Relaxed structures from a DFT study of CH3CH(CH3)NCHCH3 adsorbed on Al/Cu-terminated θ-CuAl2(101)

They can include metastable forms and reference structures, such as a clean host or a free molecule. Learned potentials proposed many of the starting structures, and made any amorphous part.

A slab (Al48C5Cu24H11N), relaxed in rev-vdW-DF2 with the first 30 atoms held:
89
Lattice="12.0884 0 0 -3.0221 11.6434 0 0 0 25" pbc="T T F"
Al 3.979 2.763 6
Al 10.023 2.763 6
Al 0.957 6.644 6
Al 7.001 6.644 6
Al -2.065 10.525 6
Al 3.979 10.525 6
Cu 0 1.254 6.348
Cu 6.044 1.254 6.348
Cu 3.022 5.135 6.348
Cu 9.066 5.135 6.348
Cu 0 9.016 6.348
Cu 6.044 9.016 6.348
Al 0.957 3.626 6.696
Al 7.001 3.626 6.696
Al 3.979 7.507 6.696
Al 10.023 7.507 6.696
Al 0.957 11.388 6.696
Al 7.001 11.388 6.696
Al 2.065 1.235 7.896
Al 8.11 1.235 7.896
Al -0.957 5.116 7.896
Al 5.088 5.116 7.896
Al 2.065 8.997 7.896
Al 8.11 8.997 7.896
Cu 3.022 3.607 8.244
Cu 9.066 3.607 8.244
Cu 0 7.488 8.244
Cu 6.044 7.488 8.244
Cu 3.022 11.369 8.244
Cu 9.066 11.369 8.244
Al 5.07 2.077 8.582
Al 11.119 2.093 8.584
Al 2.04 5.969 8.585
Al 8.108 5.972 8.585
Al -0.987 9.834 8.602
Al 5.074 9.844 8.621
Al 0.979 3.563 9.745
Al 6.993 3.575 9.733
Al 0.961 11.329 9.735
Al 7.016 11.359 9.72
Al 3.98 7.44 9.761
Al 10.046 7.441 9.795
Cu 3.006 2.037 10.126
Cu 9.029 2.049 10.112
Cu -0.007 5.919 10.147
Cu 6.034 5.937 10.145
Cu 2.985 9.794 10.149
Cu 9.079 9.787 10.204
Al 10.063 4.315 10.441
Al 0.981 0.432 10.545
Al 6.971 0.516 10.483
Al 3.977 4.384 10.492
Al 7.057 8.254 10.547
Al 0.791 8.315 10.627
Al 11.064 1.96 11.645
Al 8.079 5.791 11.599
Al 2.012 5.888 11.621
Al 5.044 2.023 11.653
Al 5.053 9.798 11.675
Cu 3.087 0.469 12.027
Cu 9.004 0.476 11.983
Cu 0.057 4.229 12.01
Cu 6.041 4.318 12.023
Cu 3.024 8.199 12.024
Al -1.101 9.876 12.016
Cu 9.137 8.03 12.091
Al 1.707 2.508 12.331
Al 7.715 2.57 12.324
Al -1.418 6.127 12.34
Al 4.655 6.394 12.34
Al 1.692 10.333 12.312
Al 7.788 10.543 12.252
N -2.108 9.296 13.554
C 8.785 10.089 13.954
H -0.689 7.894 14.117
H 0.8 0.292 14.409
H 8.082 9.426 14.496
C -1.363 8.6 14.652
C 9.045 11.327 14.822
H 11.167 0.32 14.859
H 0.1 10.22 14.851
H 9.162 7.107 14.96
C -0.451 9.511 15.486
C 9.814 7.769 15.551
H -2.787 11.07 15.862
H 0.287 8.894 16.022
H -1.667 7.142 16.22
H 9.179 8.41 16.181
H -1.012 10.087 16.233

A slab (Al48C5Cu24H11N), relaxed in rev-vdW-DF2 with the first 30 atoms held:
89
Lattice="12.0884 0 0 -3.0221 11.6434 0 0 0 25" pbc="T T F"
Al 3.979 2.763 6
Al 10.023 2.763 6
Al 0.957 6.644 6
Al 7.001 6.644 6
Al -2.065 10.525 6
Al 3.979 10.525 6
Cu 0 1.254 6.348
Cu 6.044 1.254 6.348
Cu 3.022 5.135 6.348
Cu 9.066 5.135 6.348
Cu 0 9.016 6.348
Cu 6.044 9.016 6.348
Al 0.957 3.626 6.696
Al 7.001 3.626 6.696
Al 3.979 7.507 6.696
Al 10.023 7.507 6.696
Al 0.957 11.388 6.696
Al 7.001 11.388 6.696
Al 2.065 1.235 7.896
Al 8.11 1.235 7.896
Al -0.957 5.116 7.896
Al 5.088 5.116 7.896
Al 2.065 8.997 7.896
Al 8.11 8.997 7.896
Cu 3.022 3.607 8.244
Cu 9.066 3.607 8.244
Cu 0 7.488 8.244
Cu 6.044 7.488 8.244
Cu 3.022 11.369 8.244
Cu 9.066 11.369 8.244
Al 5.085 2.094 8.588
Al 11.114 2.08 8.583
Al 2.061 5.969 8.583
Al 8.084 5.964 8.589
Al -0.976 9.839 8.618
Al 5.052 9.836 8.601
Al 0.961 3.566 9.742
Al 7.015 3.572 9.747
Al 7.006 11.329 9.741
Al 0.972 11.352 9.717
Al 10.02 7.44 9.761
Al 3.98 7.461 9.813
Cu 3.011 2.041 10.129
Cu 9.053 2.047 10.128
Cu -0.026 5.92 10.135
Cu 6.028 5.935 10.147
Cu 3.034 9.799 10.209
Cu 9.02 9.797 10.153
Al 0.969 0.502 10.491
Al 4.037 4.332 10.465
Al 10.016 4.383 10.5
Al 0.944 8.269 10.476
Al 7.036 0.428 10.556
Al 6.83 8.326 10.627
Al 11.113 2.017 11.633
Al 2.02 5.759 11.584
Al 8.054 5.893 11.625
Al 5.041 1.957 11.671
Al -0.997 9.79 11.676
Cu 3.017 0.451 12.016
Cu 9.159 0.482 12.01
Cu -0.002 4.309 12.029
Cu 6.08 4.271 12.022
Cu 9.069 8.199 12.027
Cu 2.917 8.029 12.06
Al 4.94 9.864 12.085
Al 7.732 2.518 12.321
Al 1.683 2.555 12.334
Al 4.658 6.294 12.342
Al -1.381 6.396 12.344
Al 7.729 10.322 12.34
Al 1.753 10.453 12.279
N 2.559 9.372 13.61
C 3.974 9.737 13.918
H 0.847 8.34 14.168
H 6.62 0.195 14.404
H 4.46 8.871 14.408
C 1.674 8.844 14.706
C 4.149 10.97 14.806
H 2.821 7.004 14.943
H 0.578 10.724 14.942
H 5.211 11.257 14.858
C 2.37 7.794 15.565
C 1.042 9.944 15.567
H 3.802 10.802 15.84
H 1.637 7.323 16.235
H 3.159 8.238 16.19
H 0.251 9.509 16.198
H 1.776 10.424 16.227

A slab (Al48C5Cu24H11N), relaxed in rev-vdW-DF2 with the first 30 atoms held:
89
Lattice="12.0884 0 0 -3.0221 11.6434 0 0 0 25" pbc="T T F"
Al 3.979 2.763 6
Al 10.023 2.763 6
Al 0.957 6.644 6
Al 7.001 6.644 6
Al -2.065 10.525 6
Al 3.979 10.525 6
Cu 0 1.254 6.348
Cu 6.044 1.254 6.348
Cu 3.022 5.135 6.348
Cu 9.066 5.135 6.348
Cu 0 9.016 6.348
Cu 6.044 9.016 6.348
Al 0.957 3.626 6.696
Al 7.001 3.626 6.696
Al 3.979 7.507 6.696
Al 10.023 7.507 6.696
Al 0.957 11.388 6.696
Al 7.001 11.388 6.696
Al 2.065 1.235 7.896
Al 8.11 1.235 7.896
Al -0.957 5.116 7.896
Al 5.088 5.116 7.896
Al 2.065 8.997 7.896
Al 8.11 8.997 7.896
Cu 3.022 3.607 8.244
Cu 9.066 3.607 8.244
Cu 0 7.488 8.244
Cu 6.044 7.488 8.244
Cu 3.022 11.369 8.244
Cu 9.066 11.369 8.244
Al 5.05 2.077 8.594
Al 11.122 2.075 8.608
Al 2.055 5.973 8.587
Al 8.095 5.964 8.585
Al -0.986 9.83 8.577
Al 5.065 9.843 8.585
Al 0.957 3.61 9.724
Al 7.008 3.562 9.748
Al 0.975 11.307 9.711
Al 3.997 7.45 9.757
Al 10.035 7.444 9.758
Al 7.008 11.321 9.758
Cu 9.044 2.04 10.142
Cu -0.019 5.933 10.131
Cu 6.037 5.918 10.137
Cu 3.009 9.793 10.146
Cu 2.975 2.067 10.207
Cu 9.044 9.796 10.151
Al 0.952 0.472 10.515
Al 7.03 0.468 10.5
Al 3.988 4.388 10.501
Al 10.025 4.392 10.487
Al 0.974 8.242 10.499
Al 7.005 8.24 10.497
Al 5.078 1.986 11.57
Al 11.061 2.026 11.632
Al 2.008 5.862 11.646
Al -0.998 9.717 11.625
Al 8.063 5.872 11.653
Al 5.026 9.741 11.653
Cu 3.085 0.361 11.94
Cu 9.092 0.419 12.036
Cu 0.003 4.324 12.003
Cu 6.072 4.301 12.027
Cu 3.04 8.165 12.037
Cu 9.084 8.174 12.039
Al 1.583 2.506 12.333
Al 7.713 2.511 12.335
Al -1.354 6.395 12.348
Al 4.701 6.399 12.323
Al 1.663 10.231 12.348
Al 7.647 10.215 12.325
H 3.505 3.806 13.678
H 0.157 0.617 13.983
N 2.123 2.362 14.259
C 3.149 3.388 14.639
H 4.743 1.913 14.796
C 0.7 0.487 14.931
H 1.626 4.925 14.888
H -1.803 11.154 14.889
C 1.691 1.557 15.168
C 4.351 2.778 15.353
H 5.15 3.531 15.412
C 2.489 4.515 15.432
H 3.215 5.326 15.591
H -0.021 0.433 15.761
H 2.105 1.643 16.182
H 4.109 2.461 16.379
H 2.149 4.155 16.416

A slab (Al48C5Cu24H11N), relaxed in rev-vdW-DF2 with the first 30 atoms held:
89
Lattice="12.0884 0 0 -3.0221 11.6434 0 0 0 25" pbc="T T F"
Al 3.979 2.763 6
Al 10.023 2.763 6
Al 0.957 6.644 6
Al 7.001 6.644 6
Al -2.065 10.525 6
Al 3.979 10.525 6
Cu 0 1.254 6.348
Cu 6.044 1.254 6.348
Cu 3.022 5.135 6.348
Cu 9.066 5.135 6.348
Cu 0 9.016 6.348
Cu 6.044 9.016 6.348
Al 0.957 3.626 6.696
Al 7.001 3.626 6.696
Al 3.979 7.507 6.696
Al 10.023 7.507 6.696
Al 0.957 11.388 6.696
Al 7.001 11.388 6.696
Al 2.065 1.235 7.896
Al 8.11 1.235 7.896
Al -0.957 5.116 7.896
Al 5.088 5.116 7.896
Al 2.065 8.997 7.896
Al 8.11 8.997 7.896
Cu 3.022 3.607 8.244
Cu 9.066 3.607 8.244
Cu 0 7.488 8.244
Cu 6.044 7.488 8.244
Cu 3.022 11.369 8.244
Cu 9.066 11.369 8.244
Al 5.058 2.082 8.585
Al 11.135 2.092 8.589
Al 2.018 5.947 8.607
Al 8.095 5.961 8.611
Al 5.075 9.846 8.579
Al -0.963 9.853 8.585
Al 3.98 7.447 9.729
Al 10.047 7.463 9.737
Al 0.968 11.335 9.743
Al 7.012 11.326 9.744
Al 0.957 3.587 9.848
Al 7 3.56 9.752
Cu 9.043 2.038 10.138
Cu 3 2.054 10.148
Cu 5.995 5.917 10.142
Cu 3.015 9.814 10.12
Cu 9.062 9.795 10.135
Cu 0 5.918 10.236
Al 1.016 0.445 10.465
Al 6.994 0.497 10.489
Al 10.027 4.379 10.489
Al 0.991 8.207 10.539
Al 7.025 8.262 10.491
Al 3.817 4.442 10.618
Al 11.088 1.866 11.584
Al 5.021 2.004 11.623
Al 8.077 5.908 11.621
Al 5.08 9.778 11.625
Al -0.997 9.719 11.675
Cu 3.058 0.386 12.023
Cu 9.066 0.421 12.027
Cu 6.05 4.315 12.013
Al 1.932 6.002 12.005
Cu 9.086 8.198 12.03
Cu 3.13 8.255 11.993
Cu -0.125 4.127 12.131
Al 7.644 2.474 12.328
Al 4.721 6.449 12.326
Al 1.7 10.289 12.313
Al 7.738 10.311 12.335
Al 1.629 2.391 12.357
Al -1.264 6.528 12.358
N -0.372 5.488 13.697
C 1.054 5.909 13.862
H 9.571 3.793 14.049
H 1.609 5.07 14.327
H 9.01 5.474 14.295
H 0.669 8.012 14.331
C 9.61 4.66 14.732
C 1.221 7.148 14.741
H 2.281 7.439 14.799
H -0.212 3.071 15.044
C -1.037 5.08 14.976
H -1.051 5.968 15.637
C -0.286 3.959 15.694
H 9.129 4.368 15.677
H 0.868 6.986 15.775
H 0.728 4.251 15.998
H -0.835 3.673 16.602

A slab (Al48C5Cu24H11N), relaxed in rev-vdW-DF2 with the first 30 atoms held:
89
Lattice="12.0884 0 0 -3.0221 11.6434 0 0 0 25" pbc="T T F"
Al 3.979 2.763 6
Al 10.023 2.763 6
Al 0.957 6.644 6
Al 7.001 6.644 6
Al -2.065 10.525 6
Al 3.979 10.525 6
Cu 0 1.254 6.348
Cu 6.044 1.254 6.348
Cu 3.022 5.135 6.348
Cu 9.066 5.135 6.348
Cu 0 9.016 6.348
Cu 6.044 9.016 6.348
Al 0.957 3.626 6.696
Al 7.001 3.626 6.696
Al 3.979 7.507 6.696
Al 10.023 7.507 6.696
Al 0.957 11.388 6.696
Al 7.001 11.388 6.696
Al 2.065 1.235 7.896
Al 8.11 1.235 7.896
Al -0.957 5.116 7.896
Al 5.088 5.116 7.896
Al 2.065 8.997 7.896
Al 8.11 8.997 7.896
Cu 3.022 3.607 8.244
Cu 9.066 3.607 8.244
Cu 0 7.488 8.244
Cu 6.044 7.488 8.244
Cu 3.022 11.369 8.244
Cu 9.066 11.369 8.244
Al 5.056 2.079 8.587
Al 11.138 2.095 8.591
Al 2.022 5.947 8.607
Al 8.096 5.959 8.613
Al 5.072 9.845 8.58
Al -0.959 9.853 8.588
Al 3.979 7.449 9.733
Al 10.043 7.468 9.727
Al 7.01 11.326 9.743
Al 7 3.557 9.752
Al 0.974 11.331 9.757
Al 0.963 3.589 9.856
Cu 9.045 2.04 10.139
Cu 6.001 5.916 10.139
Cu 3.013 9.814 10.127
Cu 9.06 9.797 10.132
Cu 2.999 2.051 10.152
Cu -0.002 5.915 10.22
Al 1.015 0.442 10.464
Al 6.992 0.498 10.492
Al 10.035 4.375 10.493
Al 0.992 8.208 10.527
Al 7.018 8.264 10.489
Al 3.84 4.432 10.611
Al 11.088 1.871 11.586
Al 5.023 2.004 11.627
Al 8.075 5.906 11.633
Al 5.075 9.78 11.626
Al -1.004 9.712 11.681
Al 1.949 5.98 11.948
Cu 3.061 0.38 12.028
Cu 9.065 0.423 12.026
Cu 6.056 4.317 12.016
Cu 9.07 8.204 12.024
Cu 3.127 8.252 12.003
Cu -0.109 4.137 12.158
Al 7.65 2.479 12.331
Al -1.286 6.534 12.311
Al 4.734 6.458 12.321
Al 1.678 10.256 12.338
Al 7.732 10.312 12.334
Al 1.613 2.37 12.359
N -0.363 5.564 13.669
C 1.061 6.022 13.806
H 9.865 3.638 14.111
H 1.087 7.098 14.086
H 8.981 5.182 14.289
H 1.875 4.166 14.639
C 9.734 4.525 14.754
C 1.885 5.253 14.834
H 2.936 5.582 14.782
C -1.032 5.246 14.964
H 10.172 7.203 15.308
H -0.367 4.551 15.506
H 9.325 4.19 15.719
C -1.221 6.508 15.808
H 1.554 5.412 15.874
H -0.27 7.037 15.971
H 10.447 6.255 16.793
